First-principles data

non-resonant production of the O⁺/Cl⁻ ion pair by electron impact on gaseous ClO was studied in ωB97M-V//ωB97X-D3(BJ) (remark: not checked against measurements; unsure, as CCSD(T) disagrees), where its thermodynamic threshold energy at 0 K equals 12.98 eV. the reaction Co(iPr-amd)2* → Co(CH3CH(CH2)NC(CH3)NCH(CH3)CH3)(iPr-amd)* + H* on Co(0001) (iPr-amd: N,N'-diisopropylacetamidinate) was studied in RPBE//rev-vdW-DF2 (remark: may be bound too weakly, as this method favours another spin), where its saddle-point energy with respect to the gaseous reactant equals 2.82 eV. the gas-phase dissociation SiH3(SiMe3) → SiH2(SiMe3) + H was studied in r2SCAN-D4//ωB97X-D3(BJ) (remark: not checked against measurements), where its D_0 equals 3.56 eV. the gas-phase dissociative ionization e⁻ + CH3CO → CMe⁺ + O + 2 e⁻ (parent molecule: acetyl radical) was studied in ωB97M-V//ωB97X-D3(BJ) (remark: not checked against measurements), where its thermodynamic threshold energy at 0 K equals 16.13 eV. nitrogen-doped diamond (Fd-3m, 0.781% of C sites substituted, 1.4×10²¹ cm⁻³) (regular array of uncharged dopant atoms, r2SCAN-optimized cell of the undoped host, site point group 3m, spin-orbit effects omitted) was studied in r²SCAN (remark: not checked against measurements), where its computed mean energy of the majority-spin in-gap impurity band above the valence band maximum equals 2.28 eV, its computed lower edge of the majority-spin in-gap impurity band relative to the VBM equals 2.02 eV, its computed E_top − E_VBM of the majority-spin in-gap impurity band equals 2.44 eV, its fractional occupancy f of the majority-spin impurity band within the gap equals 100 %, its dopant (N) contribution to the spin-majority defect band in the gap equals 27 % and its combined contribution of the sites adjacent to the N dopant to the spin-majority defect band in the gap equals 47 %. Within CCSD(T)//ωB97X-D3(BJ), gaseous MgEtCl (name: chloro(ethyl)magnesium) (remark: not checked against measurements) is found to have a vertical ionisation energy (VIE) of 9.27 eV, an ionization energy (adiabatic) of 8.55 eV, an EA_adiab of 0.54 eV and a vertical electron detachment energy of the anion of 1.11 eV. Within RPBE on rescaled rev-vdW-DF2 geometries, substitutional P at a top-layer Al site of the Al-terminated Al3Ta(110) surface (remark: the same calculation in rev-vdW-DF2 missed its lab check on pure metals) is found to have a substitutional incorporation energy (P source: gaseous PH3 minus 3/2 H2, Al sink: crystalline Al) of -0.09 eV and an energy of segregation from the corresponding site 5.3 Å deep to this site (negative if favorable) of -1.03 eV. The reaction HfCl4 → HfCl3* + Cl* on wurtzite CoO(0001) with 5.7 bridging OH per nm² (a model of native cobalt oxide) (1.40 nm² surface unit cell, gas-phase pressure of 10 Pa) was studied in transition-state theory on rev-vdW-DF2//r2SCAN+rVV10 (remark: this method missed its lab check on sticking probabilities; includes a rearrangement of the surface; this method nearly closes the oxide's gap), where its Arrhenius activation energy of the reaction from the adsorbed state at 250 °C equals 0.32 eV and its log10(k/s⁻¹) from the adsorbed state at 250 °C equals 9.2. Within harmonic transition-state theory on RPBE//rev-vdW-DF2, Mo(CH2CHCH2)* + H* -> Mo* + CH3CHCH2* on molybdenum(321) (remark: the saddle is only one stage's, and another may be higher; DFT didn't follow the whole path) is found to have a log10 of the forward rate constant in s⁻¹ at 200 °C, per site at unit coverages of 0.2, a log10 of the forward rate constant in s⁻¹ at 300 °C, per site at unit coverages of 2.5, a log10 of the forward rate constant in s⁻¹ at 400 °C, per site at unit coverages of 4.2 and a log10(k_rev/s⁻¹) at 300 °C, per site at unit coverages of 9.2. the gas-phase dissociative ionization e⁻ + SeCl(OMe) → Se(OMe)⁺ + Cl + 2 e⁻ was studied in r2SCAN-D4//ωB97X-D3(BJ) (remark: not checked against measurements), where its thermodynamic threshold energy at 0 K equals 11.34 eV. The reaction Hf(NMe2)4 → C8H23HfN4* + H* (by C-H scission; Hf(NMe2)4 = tetrakis(dimethylamido)hafnium) at a full inhibitor layer of 3-hexyne (bound by hexyne → C6H9* + ½ H2; 3.2 per nm²) on bare Ru(0001) (1.57 nm² cell, gas at 10 Pa) was studied in transition-state theory on r2SCAN+rVV10 (remark: not checked against measurements; with estimated vibrations), where its Arrhenius activation energy of the reaction from the adsorbed state at 250 °C equals 1.70 eV, its log10(A / s⁻¹) for the reaction from the adsorbed state at 250 °C equals 8.6, its log10(k/s⁻¹) from the adsorbed state at 250 °C equals -7.8 and its log10 of the reaction probability per surface collision at 250 °C equals -19.5. Within HSE06, an interstitial O2 molecule in amorphous InGaZnO4 (cooled at 3 K/ps) (at a site beside a void where it rests at charge 0 as a triplet O2 molecule, with O bonded to In at 2.58 Å, and O bonded to no metal) (remark: a learned potential made the glass; not checked against measurements, and a related check on crystals missed; one site in one model) is found to have a correlation energy U including structural relaxation of 0.30 eV.